DFT results

According to HISS, intermetallic VWMoPd (space group P4/nmm) (remark: doubtful: it includes the strain energy of another functional's geometry) has an energy relative to the I4mm order of 55.53 meV/atom. At the SevenNet-0 (machine-learned potential) level, indium gallium aluminum antimonide (InGaAlSb$_3$) (space group P1) (Cm-ordered) shows an energy relative to the I4mm order of -5.697 meV/atom. According to PBEsol, Br1 La1 O2 Sn1 (space group Fmm2) has an energy relative to the I4mm order of -4.499 meV/atom and a hole mass (harmonic mean over directions) of 0.903 m_e. At the HSE06 level, Ge1 Rh2 Si1 Sr1 (space group Fmm2) (Fmm2-ordered) (remark: doubtful: it includes the strain energy of another functional's geometry) shows an energy relative to the I4mm order of -0.537 meV/atom. At the HISS level, barium strontium hafnium sulfide (BaSrHfS$_4$) (space group Cmmm) (remark: doubtful: it includes the strain energy of another functional's geometry) shows an energy relative to the I4mm order of 0.148 meV/atom. At the PET-OMat-S (machine-learned potential) level, intermetallic Pt$_2$Ni$_2$AgRu$_3$ (space group Amm2) shows an energy relative to the I4mm order of -56.20 meV/atom. At the HSE06 level, PdRh3Ni4As2P2 (space group Amm2) (remark: doubtful: it includes the strain energy of another functional's geometry) shows an energy relative to the I4mm order of -2.836 meV/atom. According to HISS, gadolinium cobalt lead silicide (GdCoPbSi$_2$) (space group C2) (remark: doubtful: it includes the strain energy of another functional's geometry) has an energy relative to the I4mm order of -5.102 meV/atom. According to r2SCAN, K4Ca4AsP3 (space group Pmm2) has an energy relative to the I4mm order of 0.088 meV/atom. At the HSE06 level, Ba1 I2 Mg1 S2 Sr1 (space group Cmcm) shows an energy relative to the I4mm order of 1.606 meV/atom. According to SevenNet-0 (machine-learned potential), Ba1 Bi2 Ca4 P2 Sr1 (space group P4mm) (P4mm ordering, 0% unlike pairs) has an energy relative to the I4mm order of -19.09 meV/atom.